DFT results

monoclinic HfO₂ (#14), pair made of a titanium atom occupying a hafnium lattice site and a lithium interstitial defect, most stable configuration of each charge state
functional: DD-r²SCAN
remark: the supercell may bias an open shell's anisotropy; not checked against measurements
P_min (q = 0), lowest principal value of the elastic dipole tensor P_ij (P > 0 for expansion): -4.4 eV
intermediate principal elastic dipole component, charge 0 (sign convention: positive = expansive): -2.0 eV
maximum eigenvalue of the elastic dipole tensor P_ij for q = 0 (positive = expansive): 3.9 eV

theta-Al₂O₃, pair made of a gallium atom occupying an aluminum lattice site and a silicon atom occupying an aluminum lattice site, most stable configuration of each charge state
functional: DD-r²SCAN
remark: not checked against measurements
lowest eigenvalue of the elastic dipole tensor in charge state -1, with the Fermi level at the VBM (positive for lattice expansion): -1.7 eV
elastic dipole tensor, middle principal component, q = -1, E_F at VBM, positive if the defect expands the lattice: 11.0 eV
largest elastic dipole eigenvalue at charge -1, Fermi energy at the valence-band maximum (positive if the lattice expands): 14.3 eV

4H-CSi, pair made of an aluminum atom occupying a silicon lattice site and a silicon-on-carbon antisite, most stable configuration of each charge state
functional: HSE06
remark: not checked against measurements
lowest eigenvalue of the elastic dipole tensor in charge state +1, with the Fermi level at the VBM (positive for lattice expansion): 0.1 eV
elastic dipole tensor, middle principal component, q = +1, E_F at VBM, positive if the defect expands the lattice: 32.5 eV
largest elastic dipole eigenvalue at charge +1, Fermi energy at the valence-band maximum (positive if the lattice expands): 32.5 eV